GGA-PBE predicts that the (110) surface of chalcopyrite MgSiN2 (I-42d) (4.9 Å film) has a surface energy σ of 2.02 J/m^2.
r²SCAN predicts that the (001) surface plane of PtCu4 intermetallic (Immm) (film thickness 6.6 Å) (remark: doubtful: it includes the strain energy of another functional's geometry) has a surface energy σ of 1.91 J/m^2.
SevenNet-0 (machine-learned potential) predicts that the (11-20) surface plane of PtCuAl3 intermetallic (P3m1) (film thickness 4.2 Å) has a surface energy σ of 1.06 J/m^2.
PBE+D3(BJ) predicts that the (110) surface plane of gallium aluminum nitride GaAlN2 (P4/mmm) (film thickness 8.3 Å) (remark: doubtful: it includes the strain energy of another functional's geometry) has a surface energy σ of 1.66 J/m^2.
GGA-PBE predicts that anti-ThCr2Si2-type La2BiO2 (101) (film thickness 7.7 Å) has a surface energy σ of 0.84 J/m^2.
GGA-PBEsol predicts that Hf2Zr3C2N3 (010) (Immm) (film thickness 6.8 Å) has a surface energy σ of 1.72 J/m^2.
GGA-PBE gives In2PSb (11-20) (R3m) (film thickness 6.6 Å) (remark: doubtful: it includes the strain energy of another functional's geometry) a surface energy σ of 0.43 J/m^2.
SevenNet-l3i5 (machine-learned potential) predicts that the (010) surface plane of zirconium titanium silicide ZrTiSi2 (Pmc2_1) (film thickness 15.4 Å) has a surface energy σ of 2.04 J/m^2.
GGA-PBE predicts that the (10-10) surface plane of cadmium sulfide CdS (P6_3mc) (film thickness 7.3 Å) has a surface energy σ of 0.38 J/m^2.
GGA-PBE gives Ti2Si3Ge (100) (C2) (film thickness 8.5 Å) a surface energy σ of 1.67 J/m^2.
LDA predicts that GeSiO4 (001) (P2_1) (film thickness 14.0 Å) (remark: doubtful: it includes the strain energy of another functional's geometry) has a surface energy σ of 1.76 J/m^2.
PW91 predicts that the (11-20) surface plane of indium gallium sulfide InGaS3 (R3c) (film thickness 12.9 Å) (remark: doubtful: it includes the strain energy of another functional's geometry) has a surface energy σ of 0.23 J/m^2.